Calculated properties

Within ωB97X-D3(BJ), gaseous Mo(OH)4 (name: tetrahydroxomolybdenum) is found to have a zero-point energy of 1.450 eV.
Within DFT-LDA, t-phase ZrO2 (space group P42/nmc) with 6.25 cation% Ce (lattice-matched to the polar phase's (111) plane under 0% biaxial strain, own minimum-energy orientation, cation disorder from a single Zr30Ce2O64 SQS) (remark: the same calculation in r2SCAN+rVV10 missed its lab check) is found to have a mean static permittivity (at fixed strain) of 40.2, a static permittivity normal to the film (at fixed strain, with its fourfold axis at about 55° to the film's normal) of 39.2, a lowest principal static permittivity (at fixed strain) of 21.5, a middle principal static permittivity (at fixed strain) of 48.3 and a highest principal static permittivity (at fixed strain) of 50.9.
Within r2SCAN + Landauer transport, Zn at the (11-22)[1-100] symmetric tilt grain boundary in hcp Ru (substitutional at Ru site, 1.06 solute atoms/nm²) (remark: this method missed its lab check on pure metals' clean boundaries; may not be converged) is found to have a specific resistance added to the clean boundary's of 0.084 fΩ m², a specific resistance of 0.475 fΩ m², a mean electron reflection probability of 44.4 % and a Landauer conductance per area of 0.9345 ×10¹⁵ S/m².
Within DFT-LDA, BaCeO3 with the defect pyrochlore structure (at zero stress) (remark: not checked against measurements; the defect-pyrochlore cell's phonons weren't tested) is found to have an energy relative to the perovskite phase of 1051.3 meV per formula unit.
Within r2SCAN meta-GGA, a substitutional La dopant in cubic elemental rhodium [Fm-3m] is found to have a relaxation volume (216-site supercell) of 14.1 Å³, a distance from the defect atom to the nearest Rh atom of 2.79 Å and a Bader charge of the La defect atom of 1.20 e.
Within ωB97M-V/SMD//B3LYP-D4, the aqueous cleavage of the Ga-As bond of Ga(OH)2(H2O)-AsH2 (a cluster model of GaAs) by acid hydrolysis with H3O⁺ (2 further explicit waters, etchant at 1 mol/L, hydrolysis) (remark: this method missed its lab check; includes the metal's uptake of water; the metal may hold too few waters) is found to have an electronic energy of the reactant complex relative to the separated reactants of -89.7 kJ/mol, an electronic energy of the first transition state relative to the separated reactants (3 H transfers) of -6.2 kJ/mol, an electronic energy of the intermediate relative to the separated reactants (with the bond whole and no new group other than water on the metal) of -48.9 kJ/mol, an electronic energy of the second transition state relative to the separated reactants (Ga-As breaks) of -52.2 kJ/mol and an electronic energy of the product complex relative to the separated reactants of -54.2 kJ/mol.
Within rev-vdW-DF2, a pair of identically oriented H-MoTe2 monolayers gliding over each other from AbA BcB to AbA CaC stacking (in-plane lattice strained +2% along both axes, site letters run upward, cations lowercase and anions uppercase) (remark: not checked against measurements; sensitive to the choice of valence shells) is found to have an energy of a shear domain wall (Frenkel-Kontorova model) of 0.888 eV/nm, an energy of a tensile domain wall (Frenkel-Kontorova model) of 1.436 eV/nm and a width of a tensile domain wall (Frenkel-Kontorova model) of 4.76 nm.
cyclo[C(CH3)CH2CH2CH2CH2CH2]* + * → cyclo[C(CH3)CH2CH2CH2CH2CH]* + H* over Mo(110) was studied in r2SCAN+rVV10//rev-vdW-DF2 (remark: the same calculation in rev-vdW-DF2 missed its lab check), where its activation barrier from the adsorbed reactant equals 0.20 eV.
Within r2SCAN+rVV10, Sr-doped, O-deficient tetragonal Hf0.5Zr0.5O2 (P42/nmc) with Sr on 6.25% of cation sites and compensating vacancies on 3.12% of O sites (lattice-matched to the polar phase's (111) plane under -2% biaxial strain, own minimum-energy orientation, cation disorder from a single Hf15Zr15Sr2O62 SQS) (remark: not checked against measurements; the tetragonal cell is distorted, and is tetragonal only on average) is found to have a shortest edge of the pseudocubic cell of 5.091 Å, a middle edge of the pseudocubic cell of 5.099 Å and a longest edge of the pseudocubic cell of 5.180 Å.
Within r2SCAN+rVV10, wurtzite GaN with In on 16.7% of the cation sites ((0001) film at +2% biaxial strain, one quasi-random Ga40In8N48 cell) (remark: not checked against measurements) is found to have a longitudinal sound speed along c at open circuit of 7.38 km/s.
As in an interstitial position in magnesium monoxide (most stable configuration on the diffusion path) was studied in DFT (PBEsol) (remark: not checked against measurements), where its relaxation volume (charge +3, Fermi level at the valence band top) equals 34.5 Å³ and its relaxation volume (charge +3, Fermi level at the conduction band bottom) equals 63.8 Å³.
Within DFT (PBEsol), the band of the C-C stretch of CH3 bonded to C (mixed with the N-C stretch of CH3 bonded to N; one mode per cell) at the reacting site before the step O-H* + O-Hf(NEtMe)3* → (O)2Hf(NEtMe)2* + HNEtMe (earlier: Hf(NEtMe)4 binds at O-H and loses NEtMe as HNEtMe) on a-SiO2 (4.1 OH/nm²) (1.5 nm² per periodic cell) (remark: one small patch, and a learned potential made the glass) is found to have a mean length of the stretching bonds of 1.515 Å.
Zn(acac) adsorbed on Ni(111) (acac: acetylacetonate) was studied in optB88-vdW//rev-vdW-DF2 (remark: the same calculation in rev-vdW-DF2 missed its lab check), where its formation energy (against Zn(s), CH4(g), H2O(g) and H2(g)) equals 3.51 eV.
Within HSE06 hybrid DFT, C substituting for Hf in o-hafnium(IV) oxide [Pca2_1] (remark: the carriers may be the host's own; a charge may not be stable; the host's gap may be too narrow) is found to have a transition level above valence band (+2/0) of 0.92 eV and a transition level below conduction band (+2/0) of 5.16 eV.
Within r2SCAN+rVV10, the band of the Ge-H stretch of GeH bonded to three Ge (3 modes per cell) at the reacting site before the step Ge-H* + MoO2Cl2 → Ge-MoO2Cl* + HCl on Ge(100)-(2×1):H with one H bonded to each Ge of every dimer (1.3 nm² per periodic cell) is found to have a harmonic wavenumber of the band's lowest mode of 2055 cm-1 and a harmonic wavenumber of the band's highest mode of 2061 cm-1.
dimethylaluminum chloride on clean Nb(110) (molecularly adsorbed at 0.81 per nm²) was studied in rev-vdW-DF2 (remark: at best metastable, as a reacted form is lower in r2SCAN+rVV10), where its shortest bond from adsorbate Cl to surface Nb equals 2.51 Å.
Within r2SCAN+rVV10, CHF3 adsorbate on Si(111) with a complete Si–H termination layer (molecularly adsorbed at 0.87 per nm²) (remark: not checked against measurements) is found to have an adsorption energy (negative if bound) of -0.14 eV.
Within r2SCAN+rVV10, the reaction Al(NMe2)2* + F* + HNMe2(g) → Al(NMe2)3* + HF(g) at a top Al atom (originally bonded to 3 O and 3 F) on (0001) surface of fluorinated α-Al2O3, 15.3 F atoms/nm² (1.37 nm² slab cell) (remark: not checked against measurements; a state may be metastable; the last uptake includes an O atom's return to its site) is found to have a reaction energy of the ligand's uptake of 2.21 eV.
Within PBE0-D3(BJ)//ωB97X-D3(BJ), gaseous MoCl(CO)4⁺ (singlet, cation of: tetracarbonylchloromolybdenum) (remark: a ground state's spin is unsure) is found to have an electronic energy of the triplet relative to the singlet of 0.22 eV.
AlH2Cp adsorbed on Al/Ir-terminated IrAl(110) was studied in RPBE//rev-vdW-DF2 (remark: the same calculation in rev-vdW-DF2 missed its lab check; a bond is so stretched that an adsorbate may be little more than its pieces), where its formation energy (against AlH2Cp(g)) equals -2.56 eV and its formation energy (against Al(s), CH4(g) and H2(g)) equals 4.60 eV.
a neutral Sn atom interacting with a neutral Ta atom in vacuum (lowest-lying state found, measured from the free-atom dissociation limit) was studied in scalar-relativistic Hartree-Fock (remark: not checked against measurements; lacks spin-orbit coupling, which matters here), where its interaction energy (1.1 Å apart) equals 185.2 eV, its interaction energy (1.2 Å apart) equals 123.0 eV, its interaction energy (1.3 Å apart) equals 82.30 eV, its interaction energy (1.4 Å apart) equals 55.44 eV, its interaction energy (1.5 Å apart) equals 37.61 eV and its interaction energy (1.6 Å apart) equals 25.73 eV.
gaseous PCl2(SMe) (name: dichloro(methanethiolato)phosphine) was studied in CCSD(T)//ωB97X-D3(BJ) (remark: not checked against measurements), where its vertical ionization energy equals 9.74 eV, its adiabatic ionization energy equals 9.00 eV, its adiabatic electron affinity equals 1.15 eV and its anion vertical detachment energy equals 3.01 eV.
Within r2SCAN ΔSCF on HSE06 geometries, a Si atom (bonded to 3 O at 1.60 to 1.62 Å and 1 Cl at 2.03 Å; bonded to the added Cl; 3.2 Å into the amorphous SiO2 from the interface) at a Si dangling bond (backed by three O) with added Cl (charge 0; 2.9 Å into the amorphous SiO2 from the interface) in a stack of SiO2/Si(001) (remark: atoms' shifts narrowly missed their lab check; one small model of the interface; the frozen core made Si's shifts 12% too large in test molecules; includes this model's interface dipole) is found to have a core-level Si 2p binding-energy shift (relative to the mean line inside the Si without the defect) of 4.28 eV.
Within rev-vdW-DF2, the (102) surface of Ni2Si [Pnma] (outer planes as cut: Ni/Ni2/Ni/Ni at depths of 0.0/0.5/0.7/0.8 Å, axes: 5.0 × 3.7 × 7.0 Å) (remark: not checked against measurements) is found to have a surface energy (at mid-range chemical potentials) of 2.8 J/m2, a surface energy (Si-poor limit) of 2.5 J/m2 and a surface energy (Si-rich limit) of 3.0 J/m2.
orthorhombic niobium hemicarbide [Pnma] (relaxed using the r2SCAN functional, b the shortest axis and a the longest) was studied in LAK + Boltzmann transport with a constant mean free path (remark: not checked against measurements), where its transverse orbital magnetoresistance Δρ/ρ (averaged over three axes, with field times mean free path at 100 T nm) equals 3.3 %, its transverse orbital magnetoresistance Δρ/ρ (averaged over three axes, with field times mean free path at 1000 T nm) equals 86 %, its longitudinal orbital magnetoresistance Δρ/ρ (averaged over three axes, with field times mean free path at 100 T nm) equals 1.8 % and its longitudinal orbital magnetoresistance Δρ/ρ (averaged over three axes, with field times mean free path at 1000 T nm) equals 30 %.
the gas-phase dissociative electron attachment e⁻ + SnCl3(OtBu) → SnCl2(OtBu) + Cl⁻ was studied in ωB97M-V//ωB97X-D3(BJ) (remark: not checked against measurements), where its thermochemical threshold energy at 0 K equals 0.04 eV.
Within r2SCAN+rVV10, a freestanding (10-10)-oriented film of wurtzite ZnO (P63mc, 6 cation layers thick) (2 by 1 cell, each surface having taken up 2 HCl for every 34 Å²) (remark: the same calculation in HSE06 missed its lab check; sensitive to the arrangement of H; the k-mesh can miss a band edge) is found to have an ionisation energy (from the bulk band edge, mean of both faces) of 7.62 eV.
Si-Si bond scission by HF(aq) in SiH(GeH3)2-SiH3 (a molecular model of SiGe) (3 extra explicit H2O, [etchant] = 1 M, direct route, no adduct) was studied in LC-ωPBE-D3(BJ)/SMD//B3LYP-D4 (remark: this method missed its lab check), where its Gibbs energy barrier at 25 °C (largest rise from the reactants or any minimum reached first) equals 132.6 kJ/mol and its log10 of the Eyring rate per bond in s⁻¹ (25 °C, 1 mol/L of etchant) equals -10.4.
Within CCSD(T)//ωB97X-D3(BJ), electron-impact cracking of SbCl2(SH) gas to SbCl(SH)⁺ + Cl + 2e⁻ (remark: not checked against measurements) is found to have a thermochemical threshold energy at 0 K of 11.07 eV.
Within ωB97M-V/SMD//B3LYP-D4, the first intermediate in the cleavage of the Si–Ge bond of the SiGe cluster model SiH2(OH)-GeH3 by HF in aqueous solution (3 further explicit waters, etchant at 1 mol/L, associative path; at this point: adduct) is found to have a Si-Ge Wiberg bond order (bond to the leaving group) of 0.92, an intrinsic atomic orbital charge on the central Si of 0.95 e, an intrinsic atomic orbital charge on the leaving Ge of 0.12 e and a Si-F Wiberg bond order (new bond) of 0.35.
Within TASK on r2SCAN geometries, Si-doped InGaZnO4 (R3m, 11.1% of Zn sites substituted, 1.4×10²¹ cm⁻³) (crystal with separate Ga and Zn layers, neutral dopants in a periodic supercell, undoped r2SCAN lattice parameters, without SOC) (remark: the same calculation in HSE06 missed its lab check) is found to have a computed change in the band gap (undoped host with as many electrons in jellium) of -0.064 eV, a rise of the absorption edge (undoped host with as many electrons in jellium) of 1.755 eV, an optical effective mass (undoped host with as many electrons in jellium) of 0.624 m_e and a unscreened plasma energy (undoped host with as many electrons in jellium) of 2.45 eV.
an m-ZrO2 (100) slab in vacuum (P21/c, 3 cation layers) (no adsorbates) was studied in LDA on r2SCAN+rVV10 geometries (remark: not checked against measurements), where its surface energy (mean of both faces) equals 2.2 J/m2, its energy relative to the bulk monoclinic (P21/c) phase equals 1278.3 meV per cation and its magnitude of the difference between its faces' vacuum levels equals 1.09 eV.